DFT results

Crystal	Space group	Functional	Remark	Heat of formation [eV per atom]
NbVZr2Ti4As4	Amm2	MACE-MPA-0 (machine-learned potential)	-	-0.76
Cd2Pt3Fe	P4/mmm, No. 123	DFT (PBEsol)	-	-0.27
ZrHfCN	P4mm, No. 99	HSE06 hybrid DFT	doubtful: it includes the strain energy of another functional's geometry	-1.53
HgAg2GeS2Te2	Aem2, No. 39	PET-OMat-S (machine-learned potential)	-	-0.15
CoAgRu6	P2/m	WC	doubtful: it includes the strain energy of another functional's geometry	0.28
InKRbSb	P-6m2, No. 187	revTPSS	doubtful: it includes the strain energy of another functional's geometry	-0.19
AlTaZr	P63/mmc, No. 194	PET-OMAD-S (machine-learned potential)	-	-0.23
ScY4Sb5	I4/m, No. 87	r2SCAN meta-GGA	-	-1.34